Relaxed structures from a DFT study of IrCl(CO) adsorbed on Al/Ir-terminated IrAl(110) precovered with 4.9 I per nm²

They can include metastable forms and reference structures, such as a clean host or a free molecule. Learned potentials proposed many of the starting structures, and made any amorphous part.

A slab (Al32CClI5Ir33O), relaxed in rev-vdW-DF2 with the first 32 atoms held:
73
Lattice="10.4141 0 0 -3.4714 9.8185 0 0 0 25" pbc="T T F"
Ir 0.868 1.227 6
Al 3.471 1.227 6
Ir 6.075 1.227 6
Al 8.678 1.227 6
Al 0 3.682 6
Ir 2.603 3.682 6
Al 5.207 3.682 6
Ir 7.81 3.682 6
Ir -0.868 6.136 6
Al 1.736 6.136 6
Ir 4.339 6.136 6
Al 6.943 6.136 6
Al -1.736 8.591 6
Ir 0.868 8.591 6
Al 3.471 8.591 6
Ir 6.075 8.591 6
Al 0 0 8.126
Ir 2.603 0 8.126
Al 5.207 0 8.126
Ir 7.81 0 8.126
Ir -0.868 2.455 8.126
Al 1.736 2.455 8.126
Ir 4.339 2.455 8.126
Al 6.943 2.455 8.126
Al -1.736 4.909 8.126
Ir 0.868 4.909 8.126
Al 3.471 4.909 8.126
Ir 6.075 4.909 8.126
Ir -2.603 7.364 8.126
Al 0 7.364 8.126
Ir 2.603 7.364 8.126
Al 5.207 7.364 8.126
Ir 0.894 1.218 10.211
Ir 6.077 1.226 10.215
Al 8.686 1.237 10.222
Ir 2.613 3.663 10.242
Ir -0.854 6.11 10.207
Ir 4.365 6.121 10.241
Al -1.7 8.58 10.223
Ir 0.933 8.551 10.223
Ir 6.098 8.586 10.2
Al 3.483 1.205 10.268
Al 0 3.666 10.255
Al 5.189 3.665 10.297
Ir 7.789 3.694 10.253
Al 1.766 6.093 10.287
Al 6.959 6.14 10.268
Al 3.506 8.575 10.264
Ir 7.935 0 12.251
Ir 4.413 2.31 12.334
Ir -0.797 2.353 12.262
Ir 0.931 4.77 12.303
Ir -2.43 7.33 12.258
Ir 2.734 7.298 12.348
Ir -0.755 9.669 12.271
Al 6.934 2.452 12.446
Ir 6.134 4.881 12.388
Al 0.134 7.245 12.392
Al 5.398 7.465 12.449
Al -3.39 9.799 12.39
Al 1.837 9.755 12.436
Al 1.776 2.357 12.542
Al -1.703 4.873 12.521
Al 3.45 4.751 12.586
Ir 4.564 6.216 14.325
C 6.077 4.899 14.445
I 8.295 1.418 14.637
I -2.1 8.746 14.645
I -0.15 4.977 14.845
I 3.437 2.491 14.908
I 2.477 7.78 15.005
O 6.668 4.338 15.301
Cl 5.228 6.667 16.523

A slab (Al32CClI5Ir33O), relaxed in rev-vdW-DF2 with the first 32 atoms held:
73
Lattice="10.4141 0 0 -3.4714 9.8185 0 0 0 25" pbc="T T F"
Ir 0.868 1.227 6
Al 3.471 1.227 6
Ir 6.075 1.227 6
Al 8.678 1.227 6
Al 0 3.682 6
Ir 2.603 3.682 6
Al 5.207 3.682 6
Ir 7.81 3.682 6
Ir -0.868 6.136 6
Al 1.736 6.136 6
Ir 4.339 6.136 6
Al 6.943 6.136 6
Al -1.736 8.591 6
Ir 0.868 8.591 6
Al 3.471 8.591 6
Ir 6.075 8.591 6
Al 0 0 8.126
Ir 2.603 0 8.126
Al 5.207 0 8.126
Ir 7.81 0 8.126
Ir -0.868 2.455 8.126
Al 1.736 2.455 8.126
Ir 4.339 2.455 8.126
Al 6.943 2.455 8.126
Al -1.736 4.909 8.126
Ir 0.868 4.909 8.126
Al 3.471 4.909 8.126
Ir 6.075 4.909 8.126
Ir -2.603 7.364 8.126
Al 0 7.364 8.126
Ir 2.603 7.364 8.126
Al 5.207 7.364 8.126
Ir 0.873 1.23 10.221
Ir 6.078 1.226 10.22
Ir 2.636 3.66 10.235
Ir 7.815 3.683 10.23
Ir -0.841 6.12 10.243
Ir 4.344 6.123 10.204
Ir 0.86 8.587 10.217
Al 3.48 8.588 10.222
Ir 6.108 8.573 10.205
Al 3.477 1.212 10.264
Al 8.681 1.22 10.258
Al 0.015 3.687 10.295
Al 5.233 3.679 10.259
Al 1.734 6.115 10.279
Al 6.961 6.121 10.273
Al -1.719 8.589 10.278
Ir -0.797 2.361 12.297
Ir 6.151 4.835 12.309
Ir -2.596 7.373 12.33
Ir 2.7 7.355 12.256
Ir 4.397 9.714 12.263
Ir -0.781 9.787 12.328
Ir 4.521 2.347 12.366
Al 1.756 2.443 12.395
Ir 0.855 4.938 12.39
Al 3.499 4.916 12.376
Al 5.278 7.302 12.404
Al 1.755 9.764 12.424
Al 7.045 2.405 12.514
Al -1.709 4.869 12.498
Al 0.054 7.364 12.49
Al -3.443 9.782 12.461
C 4.654 2.269 14.431
Ir 3.056 3.417 14.395
I 3.144 8.727 14.646
I 1.997 0.896 14.942
I 8.662 2.668 14.864
Cl 1.181 4.837 14.92
I 5.091 5.219 14.926
I -1.992 7.029 14.98
O 5.336 1.795 15.279

A slab (Al32CClI5Ir33O), relaxed in rev-vdW-DF2 with the first 32 atoms held:
73
Lattice="10.4141 0 0 -3.4714 9.8185 0 0 0 25" pbc="T T F"
Ir 0.868 1.227 6
Al 3.471 1.227 6
Ir 6.075 1.227 6
Al 8.678 1.227 6
Al 0 3.682 6
Ir 2.603 3.682 6
Al 5.207 3.682 6
Ir 7.81 3.682 6
Ir -0.868 6.136 6
Al 1.736 6.136 6
Ir 4.339 6.136 6
Al 6.943 6.136 6
Al -1.736 8.591 6
Ir 0.868 8.591 6
Al 3.471 8.591 6
Ir 6.075 8.591 6
Al 0 0 8.126
Ir 2.603 0 8.126
Al 5.207 0 8.126
Ir 7.81 0 8.126
Ir -0.868 2.455 8.126
Al 1.736 2.455 8.126
Ir 4.339 2.455 8.126
Al 6.943 2.455 8.126
Al -1.736 4.909 8.126
Ir 0.868 4.909 8.126
Al 3.471 4.909 8.126
Ir 6.075 4.909 8.126
Ir -2.603 7.364 8.126
Al 0 7.364 8.126
Ir 2.603 7.364 8.126
Al 5.207 7.364 8.126
Ir 0.891 1.215 10.213
Al 3.488 1.204 10.228
Ir 6.093 1.226 10.198
Al 8.694 1.228 10.218
Ir 2.606 3.666 10.224
Ir -0.859 6.123 10.224
Ir 4.362 6.116 10.241
Ir 0.929 8.544 10.222
Ir 6.103 8.579 10.22
Al -0.011 3.67 10.256
Al 5.197 3.673 10.275
Ir 7.792 3.696 10.254
Al 1.761 6.102 10.292
Al 6.963 6.149 10.289
Al -1.703 8.582 10.26
Al 3.517 8.572 10.258
Ir 4.486 9.808 12.248
Ir -0.806 2.329 12.263
Ir 4.406 2.307 12.278
Ir 0.914 4.785 12.305
Ir -2.428 7.323 12.313
Ir 2.742 7.31 12.346
Ir -0.694 9.761 12.267
Al 1.727 2.394 12.449
Al 6.921 2.456 12.427
Ir 6.128 4.879 12.386
Al 0.11 7.295 12.44
Al 1.892 9.747 12.38
Al 3.431 4.715 12.51
Al -1.701 4.864 12.537
Al 5.379 7.446 12.531
Al -3.331 9.767 12.486
Ir 4.404 5.994 14.325
C 6.079 4.901 14.446
I 8.229 1.451 14.622
I 3.223 1.508 14.668
I -0.11 4.938 14.859
I 7.483 8.2 14.884
I 2.478 7.766 15.009
O 6.782 4.482 15.3
Cl 4.194 5.353 16.561

A slab (Al32CClI5Ir33O), relaxed in rev-vdW-DF2 with the first 32 atoms held:
73
Lattice="10.4141 0 0 -3.4714 9.8185 0 0 0 25" pbc="T T F"
Ir 0.868 1.227 6
Al 3.471 1.227 6
Ir 6.075 1.227 6
Al 8.678 1.227 6
Al 0 3.682 6
Ir 2.603 3.682 6
Al 5.207 3.682 6
Ir 7.81 3.682 6
Ir -0.868 6.136 6
Al 1.736 6.136 6
Ir 4.339 6.136 6
Al 6.943 6.136 6
Al -1.736 8.591 6
Ir 0.868 8.591 6
Al 3.471 8.591 6
Ir 6.075 8.591 6
Al 0 0 8.126
Ir 2.603 0 8.126
Al 5.207 0 8.126
Ir 7.81 0 8.126
Ir -0.868 2.455 8.126
Al 1.736 2.455 8.126
Ir 4.339 2.455 8.126
Al 6.943 2.455 8.126
Al -1.736 4.909 8.126
Ir 0.868 4.909 8.126
Al 3.471 4.909 8.126
Ir 6.075 4.909 8.126
Ir -2.603 7.364 8.126
Al 0 7.364 8.126
Ir 2.603 7.364 8.126
Al 5.207 7.364 8.126
Ir 6.08 1.218 10.206
Ir 2.611 3.679 10.214
Al 5.219 3.676 10.219
Ir -0.868 6.14 10.196
Al 1.741 6.137 10.218
Ir 4.337 6.141 10.2
Al 6.945 6.136 10.218
Ir 0.863 8.594 10.23
Ir 6.064 8.59 10.225
Ir 0.885 1.216 10.27
Al 3.481 1.226 10.286
Al 8.7 1.215 10.31
Ir 7.867 3.646 10.251
Al 0.015 3.659 10.288
Al -1.74 8.597 10.285
Al 3.464 8.581 10.251
Ir 6.092 4.906 12.178
Ir 4.486 2.446 12.276
Ir 0.98 4.924 12.253
Ir 2.63 7.28 12.258
Ir 7.84 7.255 12.276
Ir 4.349 9.706 12.302
Ir -0.76 2.399 12.396
Al 7.004 2.38 12.404
Al -1.634 4.918 12.39
Al -0.045 7.355 12.402
Ir -0.815 9.8 12.357
Al 5.246 0.002 12.491
Al 1.858 2.575 12.496
Al 3.549 4.896 12.496
Al 6.861 9.68 12.504
Al 5.19 7.306 12.556
Ir 1.085 1.078 14.238
I 8.302 3.519 14.664
I 1.24 6.305 14.654
I 4.166 3.416 14.841
Cl -0.518 9.588 14.814
I 6.844 7.239 14.854
I 3.405 9.75 14.886
C 0.24 1.63 15.802
O -0.191 1.896 16.847

A slab (Al32I5Ir32), relaxed in rev-vdW-DF2 with the first 32 atoms held:
69
Lattice="10.4141 0 0 -3.4714 9.8185 0 0 0 25" pbc="T T F"
Ir 0.868 1.227 6
Al 3.471 1.227 6
Ir 6.075 1.227 6
Al 8.678 1.227 6
Al 0 3.682 6
Ir 2.603 3.682 6
Al 5.207 3.682 6
Ir 7.81 3.682 6
Ir -0.868 6.136 6
Al 1.736 6.136 6
Ir 4.339 6.136 6
Al 6.943 6.136 6
Al -1.736 8.591 6
Ir 0.868 8.591 6
Al 3.471 8.591 6
Ir 6.075 8.591 6
Al 0 0 8.126
Ir 2.603 0 8.126
Al 5.207 0 8.126
Ir 7.81 0 8.126
Ir -0.868 2.455 8.126
Al 1.736 2.455 8.126
Ir 4.339 2.455 8.126
Al 6.943 2.455 8.126
Al -1.736 4.909 8.126
Ir 0.868 4.909 8.126
Al 3.471 4.909 8.126
Ir 6.075 4.909 8.126
Ir -2.603 7.364 8.126
Al 0 7.364 8.126
Ir 2.603 7.364 8.126
Al 5.207 7.364 8.126
Ir 0.896 1.217 10.201
Ir 6.082 1.215 10.217
Al 8.692 1.218 10.234
Ir 2.611 3.675 10.225
Ir 7.824 3.679 10.217
Ir -0.856 6.113 10.222
Ir 4.347 6.131 10.225
Al -1.713 8.575 10.243
Ir 0.894 8.587 10.222
Ir 6.094 8.568 10.2
Al 3.492 1.217 10.296
Al 0.01 3.672 10.266
Al 5.213 3.678 10.258
Al 1.751 6.125 10.3
Al 6.958 6.12 10.296
Al 3.483 8.585 10.266
Ir -0.783 2.349 12.268
Ir 4.455 2.429 12.325
Ir 0.934 4.782 12.334
Ir 6.137 4.808 12.325
Ir -2.467 7.334 12.306
Ir 2.745 7.343 12.334
Ir -0.794 9.699 12.306
Ir 4.467 9.774 12.266
Al 1.825 2.369 12.441
Al 7.007 2.409 12.389
Al 0.128 7.272 12.396
Al 5.317 7.309 12.442
Al -3.414 9.778 12.385
Al 3.46 4.917 12.461
Al -1.713 4.87 12.556
Al 1.781 9.809 12.557
I 8.366 1.44 14.658
I 4.872 3.919 14.701
I -2.036 8.803 14.683
I -0.048 4.971 14.905
I 2.226 8.193 14.908
